DFT results

* La3NpO4Cl4 in No. 99: r²SCAN me* (∥ ab) 2.1 mₑ, electron effective mass along the c axis 21 mₑ
* Ba4PaIr3O12 in No. 166: r²SCAN me* (∥ ab) 17 mₑ, electron effective mass along the c axis 1.2 mₑ
* Ag2MgSiTe4 in No. 121: r2SCAN+rVV10 me* (∥ ab) 0.18 mₑ, electron effective mass along the c axis 0.21 mₑ
* Na3U2PuN6 in C2/m: r²SCAN effective electron mass in the b direction 13 mₑ, effective electron mass at 20° to the ab-plane normal 19 mₑ, electron mass 20° off the a-axis 34 mₑ
* GdAcO3 in No. 62: r²SCAN effective electron mass in the b direction 0.35 mₑ, electron effective mass along the c axis 0.39 mₑ, electron effective mass along a 0.39 mₑ
* Mg2ScCr3S8 in R-3m: r²SCAN me* (∥ ab) 0.93 mₑ, electron effective mass along the c axis 7.5 mₑ
* GaNbF6 in P312: r²SCAN me* (∥ ab) 15 mₑ, electron effective mass along the c axis 7.1 mₑ
* LiBaDyTe3 in No. 63: r2SCAN+rVV10 electron effective mass along a 0.26 mₑ, effective electron mass in the b direction 0.55 mₑ, electron effective mass along the c axis 0.74 mₑ
* K2SrNb6Cl18 in No. 148: r²SCAN me* (∥ ab) 24 mₑ, electron effective mass along the c axis 20 mₑ
* Ca2V3O8 in No. 173: r2SCAN+U me* (∥ ab) 7.7 mₑ
* NpICl3 in P21/m: r2SCAN+rVV10 effective electron mass in the b direction 5.2 mₑ
* C12H9CdCl2N3 in No. 2: r2SCAN+rVV10 electron effective mass at 9° from the b axis 4.0 mₑ, electron mass 20° off the a-axis 11 mₑ, effective electron mass at 16° to the ab-plane normal 30 mₑ